{"compound": "Co2HgRhSc4", "space_group": "R-3m", "method": "PET-OMat-S (machine-learned potential)", "remark": "without LO-TO splitting", "highest Γ-point phonon frequency [cm-1]": 253}
{"compound": "Pb7Se6Te", "space_group": "C2/m", "method": "PET-OMat-S (machine-learned potential)", "remark": "without LO-TO splitting", "highest Γ-point phonon frequency [cm-1]": 135}
{"compound": "AlSe (aluminum monoselenide)", "system": "two-dimensional crystal, +2% equibiaxial in-plane strain", "method": "MACE-MPA-0 (machine-learned potential)", "remark": "without LO-TO splitting", "highest Γ-point phonon frequency [cm-1]": 412}
{"compound": "La3LuMg2O8", "space_group": "Amm2", "method": "MACE-MPA-0 (machine-learned potential)", "remark": "without LO-TO splitting", "highest Γ-point phonon frequency [cm-1]": 711}
{"compound": "Mo5CrN6", "space_group": "C2/m", "method": "PET-OMat-S (machine-learned potential)", "remark": "without LO-TO splitting", "highest Γ-point phonon frequency [cm-1]": 605}
{"compound": "Ag5F8In", "space_group": "C2/m", "method": "PET-MAD-S 1.6 (machine-learned potential)", "remark": "doubtful: it relaxed to a cell whose proportions differ from the given one's by over 8%; without LO-TO splitting", "highest Γ-point phonon frequency [cm-1]": 464}
{"compound": "C10H2I2O2S2", "space_group": "C2/c", "method": "rVV10", "remark": "without LO-TO splitting", "highest Γ-point phonon frequency [cm-1]": 3125}
{"compound": "Co3InY3", "space_group": "Cmcm", "method": "MACE-MPA-0 (machine-learned potential)", "remark": "without LO-TO splitting", "highest Γ-point phonon frequency [cm-1]": 231}
{"compound": "CsS8Sc5", "space_group": "C2/m", "method": "MACE-MPA-0 (machine-learned potential)", "remark": "without LO-TO splitting", "highest Γ-point phonon frequency [cm-1]": 378}
{"compound": "Be2C3", "space_group": "Pnnm", "method": "MACE-MPA-0 (machine-learned potential)", "remark": "doubtful: it relaxed to a cell whose proportions differ from the given one's by over 8%; without LO-TO splitting", "highest Γ-point phonon frequency [cm-1]": 1477}
{"compound": "BrCsF2", "space_group": "R-3m", "method": "r²SCAN", "remark": "without LO-TO splitting", "highest Γ-point phonon frequency [cm-1]": 452}
{"compound": "tetragonal CHN", "method": "r2SCAN+D3(BJ)", "remark": "without LO-TO splitting", "highest Γ-point phonon frequency [cm-1]": 3204}